DFT results

Within r2SCAN+U+rVV10, Ni2(SeO3)(SeO4) (space group Cm) (remark: elastically unstable) is found to have a single-crystal elastic constant C11 of 40.5 GPa, a single-crystal elastic constant C12 of 17.3 GPa, a single-crystal elastic constant C13 of 16.0 GPa, a single-crystal elastic constant C22 of 83.6 GPa, a single-crystal elastic constant C23 of 6.0 GPa and a single-crystal elastic constant C33 of 16.0 GPa.
Within DFT-r2SCAN, intermetallic Sc2AgAl9 (space group P4/mmm) is found to have a single-crystal elastic constant C11 of 175 GPa, a single-crystal elastic constant C12 of 53.1 GPa, a single-crystal elastic constant C13 of 56.1 GPa, a single-crystal elastic constant C33 of 159 GPa, a single-crystal elastic constant C44 of 39.5 GPa and a single-crystal elastic constant C66 of 60.0 GPa.